Calculated properties

Si: silicon with 2 O and 1 Si added, structure 83f8b1 by PBEsol -> net change in energy since the start -0.35 eV